Calculated properties

formula	space group	system	theory	remark	result
ScInAl2O6	R3	-1% biaxial strain in the (0001) plane	DFT-PBEsol	-	volume 9.9 A^3/atom
strontium iridium chromium oxide Sr4Ir3CrO12	No. 2	-	DFT (r2SCAN)	-	net magnetization 0.25 μB per atom
intermetallic Ru8CuAl7	No. 139	-	DFT (r2SCAN)	-	DOS within ~0.4 eV of EF 0.793 states/eV per atom
indium silver oxide In3Ag5O4	No. 8	-	MACE-MPA-0 (machine-learned potential)	doubtful: it relaxed to a cell whose proportions differ from the given one's by over 8%	volume 19.5 A^3/atom
intermetallic AuCuSn	No. 139	-	PBE+D3(BJ)	-	DOS within ~0.2 eV of EF 0.306 states/eV per atom
ordered Mg0.5Zn0.5O	No. 156	biaxially strained by +2% in the (11-20) plane	rigid-ion Morse (force field)	-	strain energy per atom 4.397 meV per atom; half-trace of the in-plane stress tensor (compression negative) 3.107 GPa
scandium cobalt carbide Sc3CoC4	No. 71	biaxially strained by +2% in the (001) plane	PET-MAD-S 1.6 (machine-learned potential)	-	strain energy per atom 9.237 meV per atom; half-trace of the in-plane stress tensor (compression negative) 6.534 GPa
lanthanum scandium tantalum oxide La2ScTaO7	No. 65	-	DFT (r2SCAN)	-	computed smallest direct gap 3.255 eV
Fe2Si3	P-4c2	-	hybrid DFT (HSE06)	-	computed band gap 0.89 eV
sodium vanadium oxide Na2V9O19	No. 12	-	PBE+U	-	net magnetization 0.30 μB per atom
gallium indium aluminum nitride GaInAlN3	No. 156	-	DFT-PBE	-	hole effective mass mh* harmonically averaged over directions 0.708 mₑ
ordered Al0.5Ga0.5N	No. 156	-	DFT-PBEsol	-	lattice parameter a 3.146 Å; lattice parameter c 5.096 Å; volumetric mass density 4.741 g/cm^3; average nearest-neighbor distance 1.909 Å
lanthanum lutetium yttrium oxide LaLuY2O6	No. 156	biaxially strained by -2.25% in the (0001) plane	PW91	-	computed smallest direct gap 4.049 eV
ordered Mg0.75Zn0.25O	No. 166	-	DFT-PBE	-	formation energy per atom -2.32 eV per atom
ordered ZrSe1.5Te0.5	No. 8	biaxially strained by +1% in the (100) plane	r2SCAN+D3(BJ)	-	distance from zirconium to the furthest atom in its first coordination sphere 2.914 Å; strain perpendicular to the (100) plane -0.449 %
Ge5SiN8	Pm	+1% uniaxial strain along [001]	DFT-PBE	-	electron effective mass 0.27 mₑ
Rb8SnGeS8	No. 216	+1% uniaxial deformation along [001]	DFT-PBEsol	-	volumetric mass density 3.216 g/cm^3; average nearest-neighbor distance 2.755 Å; minimum distance from Sn to its nearest neighbors 2.406 Å; distance from tin to the furthest atom in its first coordination sphere 2.406 Å; average transverse strain -0.213 %
intermetallic PdCo2Pt3Ni2	No. 99	-	RPBE	-	DOS within ~0.2 eV of EF 1.300 states/eV per atom; spin polarisation near the Fermi level -67.95 %; highest spin moment of any atom 1.999 Bohr magnetons
intermetallic Nb3Mo3PtAl	No. 25	-	DFT-PBEsol	-	volume 15.9 A^3/atom
intermetallic FeCo2Pt4	No. 166	-	DFT-PBEsol	-	DOS within ~0.2 eV of EF 0.976 states/eV per atom; spin polarisation near the Fermi level -53.99 %; highest spin moment of any atom 2.847 Bohr magnetons
lead titanium bromide PbTiBr6	No. 149	-	hybrid DFT (HSE06)	-	computed smallest direct gap 2.374 eV
ordered Al0.75Ga0.25N	No. 156	under 3 GPa pressure	DFT-PBE	-	hole effective mass mh* harmonically averaged over directions 0.785 mₑ
Cs3KAg2Sb2	Pm	-1.5% biaxial strain in the (001) plane	DFT-PBE	-	strain energy per atom 0.711 meV per atom; half-trace of the in-plane stress tensor (compression negative) -0.172 GPa
vanadium cobalt silicide VCoSi	No. 216	-	WC	-	computed band gap 0.55 eV